DFT results

At the PBEsol level, the (11-20) surface of Al2GaNP2 (P3m1) (5.5 Å film) shows a surface energy per unit area of 0.82 J/m^2.

According to PBEsol, ScAg2 (I4/mmm) has a DOS near E$_F$ (about ±0.2 eV) of 0.415 states/eV per atom and a mean Fermi velocity ⟨v$_F$⟩ of 5.072 10⁵ m/s.

At the LDA level, a Zn2AsBr(11-20) slab (No. 160) (6.1 Å thin film) shows an electron affinity (EA) of 4.20 eV.

At the LDA level, the (100) LiTaO$_3$ surface (Cmcm, no. 63) (13.2 Å film) shows an electron affinity (EA) of 4.44 eV.

At the WC level, neutral fluorine in an interstitial position (F$_{\mathrm{i}}$) in zinc-blende InAs (F$\bar{4}$3m, no. 216) (32-atom cell) (remark: doubtful) shows a total magnetic moment per cell of 0.001 Bohr magnetons and a maximum local spin moment of 0.000 Bohr magnetons.

According to PBE, the (100) ZrMoTe$_8$ surface (P422, no. 89) (19.4 Å film) (remark: doubtful: it includes the strain energy of another functional's geometry) has a surface energy per unit area of 0.14 J/m^2.

According to PBE, a sheet of BiPTa2O4S4 (Cm) (1 layer) has a hole conductivity effective mass (directional harmonic mean) of 2.601 m_0.

According to PBE, the (001) surface of rock-salt CaSe (Fm-3m) (8.8 Å film) has an IP of 4.78 eV.

At the PBE+D3(BJ) level, a two-dimensional crystal of HfSnSe$_4$ (C2/m, no. 12) (1 layer) shows a DOS near E$_F$ (about ±0.2 eV) of 0.193 states/eV per atom.

At the r2SCAN level, a two-dimensional crystal of WReSe$_4$ (Cm, no. 8) (3 layers) shows a DOS near E$_F$ (about ±0.2 eV) of 0.365 states/eV per atom.

According to PBEsol, the (100) surface of CoB (Pnma) (12.7 Å film) has a surface energy per unit area of 3.53 J/m^2.

At the HSE06@PBE level, the (11-20) surface of NaTaN2 (R-3m) (6.2 Å film) shows an IP of 4.61 eV.